{"formula": "LiAs3O8", "sg": "No. 12", "xc": "r²SCAN", "cell length a [Å]": 7.904, "b [Å]": 5.284, "length of lattice vector c [Å]": 6.651, "density [g/cm^3]": 4.310, "average nearest-neighbor distance ⟨dNN⟩ [Å]": 1.720, "β (conventional cell) [deg]": 93.71}
{"formula": "AlB2NSb2", "sg": "P3m1", "xc": "HSE06", "remark": "without LO-TO splitting", "highest optical phonon frequency at Γ [1/cm]": 862}
{"formula": "ZrTaCrC", "sg": "No. 187", "xc": "PET-OMat-S (machine-learned potential)", "ΔHf [eV per atom]": -0.07}
{"formula": "La6GaPb2", "sg": "No. 38", "xc": "r²SCAN", "mean atomic volume [Å³/atom]": 32.8}
{"formula": "Ba2NiP2", "sg": "I4/mmm", "xc": "PET-OMat-S (machine-learned potential)", "ΔHf [eV per atom]": -0.66}
{"formula": "Ni3Pb4", "sg": "C2/m", "xc": "PBEsol", "mean atomic volume [Å³/atom]": 19.5}
{"formula": "WMo2Te6", "sg": "No. 12", "case": "+1.2% isotropic strain within the (001) plane", "xc": "r2SCAN+rVV10", "remark": "doubtful: the average over energy may be far from the value at the Fermi level itself, and can even change the other way", "N(E) within ~0.2 eV of EF [states/eV per atom]": 0.572}
{"formula": "Sr2WO4", "sg": "No. 139", "xc": "MACE-MPA-0 (machine-learned potential)", "minimum optical phonon frequency ω_min at the Γ point (imaginary modes negative) [1/cm]": 70.16}
{"formula": "RhCo2Ru2Al5", "sg": "No. 123", "xc": "HSE06", "computed bandgap [eV]": 0.00}
{"formula": "KLuO2", "sg": "No. 194", "xc": "MACE-MPA-0 (machine-learned potential)", "G_VRH [GPa]": 51.04, "polycrystalline Young's modulus (Hill) [GPa]": 127.9, "stiffness matrix element C11 [GPa]": 190.6, "stiffness matrix element C12 [GPa]": 54.57, "stiffness matrix element C13 [GPa]": 31.29, "stiffness matrix element C33 [GPa]": 167.2}
{"formula": "BaRuO4", "sg": "I41/amd", "xc": "r²SCAN", "remark": "doubtful", "hole effective mass (harmonic mean over directions) [m₀]": 4.510}
{"formula": "WMoS3Se", "case": "two-dimensional crystal, in-plane uniaxial ε = +1%, ⊥ shortest lattice translation", "xc": "WC", "electron band mass [m₀]": 0.38}